Simulation summary

Crystal & Space group & Functional & Result \\
\hline
monoclinic GaBAl₂N₂P₂ & Pm & DFT-PBEsol & average distance between Ga and its 2 nearest neighbours 1.985 Å; average distance between B and its 2 nearest neighbours 1.581 Å \\
monoclinic In₃Ga₂N₂As₃ & Cm & DFT-PBE & average distance between Ga and its 2 nearest neighbours 2.093 Å \\